Computed values

Within LDA on r2SCAN+rVV10 geometries, a shorted capacitor of polar (Pca21) Hf0.5Zr0.5O2 (001) between Ta-ended TaC(111) electrodes (8 cation planes thick, ordered alloy, rock-salt TaC strained to fit the film, abrupt single-domain model, polarization counted from cubic fluorite, polarized from bottom to top, with one O moved from the film's outermost layer into the electrode at the top interface, one per 79 Å², neutral cell) (remark: the same calculation in r2SCAN+rVV10 missed its lab check; an electrode reconstructed; the defect may be spread over several sites) is found to have an energy change on moving that oxygen atom into the electrode of 2.94 eV.

Within RPBE on r2SCAN+rVV10 geometries, (001)-oriented polar orthorhombic Hf0.5Zr0.5O2 (space group Pca2_1) between short-circuited (110)-oriented palladium electrodes (8 cation planes thick, ordered alloy, fcc Pd strained to fit the film, abrupt single-domain model, polarization counted from cubic fluorite, polarized from bottom to top, with one O moved from the film's outermost layer into the electrode at the bottom interface, one per 79 Å², neutral cell) (remark: the same calculation in r2SCAN+rVV10 missed its lab check; an electrode reconstructed; the defect may be spread over several sites; includes a slide or shear of the stack) is found to have an energy change on moving that oxygen atom into the electrode of 2.15 eV.

a short-circuited ZrB2(0001)/Hf0.5Zr0.5O2(001)/ZrB2(0001) capacitor with a polar Pca2_1 film and Zr-terminated electrodes (8 cation planes thick, ordered alloy, AlB2-type ZrB2 strained to fit the film, abrupt single-domain model, polarization counted from cubic fluorite, polarized from bottom to top, with one O moved from the film's outermost layer into the electrode at the top interface, one per 79 Å², neutral cell) was studied in PBEsol on r2SCAN+rVV10 geometries (remark: the same calculation in r2SCAN+rVV10 missed its lab check; the moved atom left the layer that it was put in; the film became distorted at an interface), where its energy change on moving that oxygen atom into the electrode equals 0.10 eV.

(001)-oriented polar orthorhombic ZrO2 (space group Pca2_1) between short-circuited (110)-oriented tungsten electrodes (8 cation planes thick, bcc W strained to fit the film, abrupt single-domain model, polarization counted from cubic fluorite, polarized from bottom to top, with one O moved from the film's outermost layer into the electrode at the bottom interface, one per 80 Å², neutral cell) was studied in PBEsol with a finer k-mesh on r2SCAN+rVV10 geometries (remark: the same calculation in r2SCAN+rVV10 missed its lab check), where its energy change on moving that oxygen atom into the electrode equals 2.57 eV.